Computed values

HSE06 (partly with r²SCAN force constants) + T-matrix and Boltzmann transport predicts that W_i in 4H-silicon carbide (4H polytype, neutral charge state, defect concentration 1 × 10²⁰ cm⁻³, directionally averaged) (remark: the same calculation in r2SCAN missed its lab check; from a small supercell, whose images affect the defect strongly) has a reduction in lattice thermal conductivity at 300 K of 78 % and an increase in thermal resistivity at 300 K of 7.4 m K/kW.
r²SCAN + T-matrix and Boltzmann transport predicts that O_C in carbon (Fd-3m, #227) (charge state 0, 2 unpaired spins, defect concentration 1e20 cm⁻³) (remark: this method missed its lab check; leaves out scattering by the defect's spin or reorientation) has a reduction in lattice thermal conductivity at 300 K of 66 % and an increase in thermal resistivity at 300 K of 0.84 m K/kW.
PBEsol (partly with r²SCAN force constants) + T-matrix and Boltzmann transport gives P_O in β-gallium oxide (O site (CN = 3, 2 tetrahedral Ga neighbors), Q = -1, P off-site after relaxation, w/o free-carrier scattering, defect conc. 1E20/cm3, directional avg.) (remark: the same calculation in r2SCAN missed its lab check on dopants that give free carriers; the defect's scattering is probably a little low; probably a little high, from the phonon mesh) a reduction in lattice thermal conductivity at 300 K of 22 % and an increase in thermal resistivity at 300 K of 17 m K/kW.
r²SCAN + T-matrix and Boltzmann transport gives O_N in c-boron nitride (+1 charge state, 1 × 10²⁰ defects per cm³, excluding phonon scattering by free carriers) (remark: this method missed its lab check on dopants that give free carriers; the defect's scattering is probably a little low) a reduction in lattice thermal conductivity at 300 K of 22 % and an increase in thermal resistivity at 300 K of 0.34 m K/kW.
PBEsol (partly with r²SCAN force constants) + T-matrix and Boltzmann transport predicts that Ni on Al's site in wurtzite AlN (P63mc) (neutral, 3 unpaired electrons, 1e20 defects/cm³, averaged over directions) (remark: the same calculation in r2SCAN missed its lab check; leaves out scattering by the defect's spin or reorientation) has a reduction in lattice thermal conductivity at 300 K of 48 % and an increase in thermal resistivity at 300 K of 2.9 m K/kW.
HSE06 (partly with r²SCAN force constants) + T-matrix and Boltzmann transport gives Pt_Mg in magnesium oxide (Fm-3m, #225) (+2 charge state, 1 × 10²⁰ defects per cm³, excluding phonon scattering by free carriers) (remark: the same calculation in r2SCAN missed its lab check on dopants that give free carriers; the defect's scattering is probably a little low) a reduction in lattice thermal conductivity at 300 K of 34 % and an increase in thermal resistivity at 300 K of 9.5 m K/kW.
r²SCAN + T-matrix and Boltzmann transport predicts that a vacancy on O's site in ZnInGaO4 (R3m) (ordered model, (1 Ga + 3 In)-coordinated O site, neutral, 1e20 defects/cm³, averaged over directions) (remark: this method missed its lab check; the real, disordered material conducts heat much less well; probably a little high, from the phonon mesh; a lower structure may have been missed; this charge state may not be the stable one) has a reduction in lattice thermal conductivity at 300 K of 28 % and an increase in thermal resistivity at 300 K of 15 m K/kW.
HSE06 (partly with r²SCAN force constants) + T-matrix and Boltzmann transport gives Na_i in α-alumina (defects of charge +1 at 1×10²⁰ cm⁻³, no scattering by free electrons or holes, mean over crystal directions) (remark: the same calculation in r2SCAN missed its lab check on dopants that give free carriers; the defect's scattering is probably a little low) a reduction in lattice thermal conductivity at 300 K of 13 % and an increase in thermal resistivity at 300 K of 4.1 m K/kW.